DFT results

formula, space group, case, functional, mean atomic volume [Å³ per atom]
TaNbO5, "Pmc21, no. 26", -, LDA, 16
KScHf2O6, Amm2, at 10 GPa, r2SCAN, 13
InGaS2, P-6m2, -1.5% uniaxial strain along [1-100], PBE+D3(BJ), 24
HfNiGeSi, "Pmn21, no. 31", -, PBEsol, 15